First-principles data

Crystal & Symmetry & Theory & Daylight through a 10 nm film [%] & Width of hyperbolic range [eV] & Mean interband ε2 from 800 to 2500 nm \\
\hline
LiPd$_{2}$Al$_{4}$ & No. 166 & r²SCAN & 70 & 0.00 & 12 \\
Ca4PdPt & P4/mmm & r²SCAN & 42 & 0.00 & 29 \\
Sr$_{4}$InS$_{5}$ & No. 79 & r2SCAN+rVV10 & 79 & 0.72 & 0.00 \\
CaY2O2 & I4/mmm & r2SCAN+rVV10 & 75 & 0.29 & 6.1 \\
Ba3AgTe2O9 & P-3m1 & r²SCAN & 77 & 0.48 & 0.21 \\
KGaSb & No. 59 & r2SCAN+rVV10 & 33 & 0.99 & 0.91 \\
Sc8CO4N3 & R-3m & r²SCAN & 90 & 0.00 & 0.81 \\
LaCuSb & No. 187 & r²SCAN & 38 & 0.00 & 5.3 \\
Ca$_{3}$Au & No. 11 & r²SCAN & 51 & 0.00 & 30 \\
Sr$_{2}$NiCu$_{3}$As$_{4}$ & No. 115 & r²SCAN & 60 & 0.29 & 29 \\
LiSnS$_{2}$ & No. 166 & r²SCAN & 72 & 0.04 & 0.00 \\
Sr$_{2}$N & No. 166 & r2SCAN+rVV10 & 62 & 0.81 & 0.09 \\
Zr$_{5}$O$_{2}$N$_{5}$ & No. 12 & r²SCAN & 71 & 0.84 & 2.3 \\
Sc$_{3}$Hf$_{2}$TiN$_{6}$ & No. 12 & r²SCAN & 83 & 0.00 & 19 \\
Sr$_{2}$InBiN & No. 123 & r2SCAN+rVV10 & 26 & 0.53 & 7.4 \\
BaAuZn & No. 187 & r²SCAN & 37 & 0.00 & 28 \\